Computed values

DFT-r2SCAN gives a neutral N vacancy (next to 2 Ge and 1 Si) in GeSiN2O (P1) (30-atom cell, from the pure elements) (remark: doubtful) a formation energy of 4.02 eV. DFT-PBEsol gives a (110)-oriented surface of CsCl-type nickel monoaluminide (16.2 Å slab) a mean density of states in a window of roughly ±0.2 eV centred on EF of 0.485 states/eV per atom.